DFT results

[DFT (r2SCAN)] Pb2Zn2S3Se [P3m1], at the lattice parameters of Cd2Zn2S3Se: average electron effective mass = 0.53 m₀
[DFT-PBEsol] Cd6S3Se2Te [Cm], -1.5% uniaxial strain along [001] (remark: doubtful: the differences between the cells may be largely numerical noise or rounding): harmonic average of the effective mass of holes over crystal directions = 0.225 m₀
[DFT-PBEsol] FePtPd2Ni4 intermetallic [Pmm2]: density of states N(E) averaged over approximately E_F ± 0.2 eV = 1.124 states/eV per atom, spin polarization near E_F = -52.98 %, largest local spin magnetic moment μ_spin = 2.910 Bohr magnetons
[HSE06@PBE] GaBP2 [R3m], -0.5% uniaxial strain along [0001]: computed bandgap energy = 1.13 eV
[DFT (LDA)] magnesium zinc selenide MgZn2Se3 [P3m1]: B_0 = 63 GPa
[DFT-PBEsol] hafnium tantalum nitride HfTaN2 [P-6m2]: a = 3.015 Å, lattice parameter c = 5.511 Å, ρ_calc = 14.82 g cm⁻³, average nearest-neighbor distance = 2.207 Å, shortest center-to-vertex distance in the Hf coordination polyhedron = 2.248 Å, maximum first-shell bond length around hafnium = 2.248 Å
[EAM (force field)] WRe intermetallic [Cmmm]: average volume per atom = 14.8 Å³ per atom
[WC] rock-salt CsF [Fm-3m], at 1 GPa: harmonic average of the effective mass of holes over crystal directions = 1.813 m₀
[DFT (r2SCAN)] scandium aluminum oxide ScAlO3 [R32] (remark: doubtful): harmonic average of the effective mass of holes over crystal directions = 1.759 m₀
[rVV10] RhO2, sheet: electron work function = 7.02 eV
[DFT (r2SCAN)] ordered Ge0.5Si0.5O2 [P21/c]: low-frequency dielectric constant = 17.4
[DFT (LDA)] sodium gallium oxide NaGaO2 [P3m1]: ρ_calc = 4.090 g cm⁻³, average nearest-neighbor distance = 1.876 Å, a = 3.170 Å, lattice parameter c = 5.817 Å, mean bond length between the Na site and its 4 nearest neighbours = 2.160 Å [lab value: NaGaO2 (β-NaFeO2 type, Pna21): density = 3.91 g/cm³]